* PrPa2O6(01-13) [P-3m1, No. 164]: r2SCAN E_surf 1.1 J m-2
* CaNi2Ge2(001) [I4/mmm, No. 139], spin-unpolarized: r2SCAN+rVV10 E_surf 1.4 J m-2
* Ba3SrNb2O9(10-11) [P63/m, No. 176]: r2SCAN (remark: perhaps lowered by a distortion) E_surf 1.0 J m-2
* TiTaAl6 [P4/mmm], (113) surface: r2SCAN E_surf 1.9 J m-2
* AuBi3(10-14) [R-3m, No. 166]: r2SCAN+rVV10 E_surf 0.5 J m-2
* MnFe14Al [Cmmm], (131) surface: r2SCAN E_surf 2.5 J m-2
* Ga2Ti7O6(30-1) [C2/m, No. 12]: r2SCAN E_surf 1.3 J m-2
* TiCoGa5(112) [P4/mmm, No. 123], spin-unpolarized: r2SCAN E_surf 1.0 J m-2
* LaCu3Al2(130) [Cmmm, No. 65]: r2SCAN E_surf 1.4 J m-2
* Zr4N [P2/m], (10-1) surface: r2SCAN E_surf 2.0 J m-2
* Na2ZnO2(111) [P21/c, No. 14]: r2SCAN E_surf 0.7 J m-2
* LiAl [Pm-3m], (110) surface: r2SCAN E_surf 0.6 J m-2
* K2NiF4-type CaNdAlO4(001) [I4mm, No. 107]: r2SCAN+U (remark: may be polar) E_surf 1.4 J m-2
* potassium bisulfide(111) [P21/m, No. 11]: r2SCAN E_surf 0.2 J m-2
* Ti5VC5(101) [C2/m, No. 12]: r2SCAN E_surf 1.8 J m-2
* Hg2CdTe2Se [Cmc21], (310) surface: r2SCAN E_surf 0.2 J m-2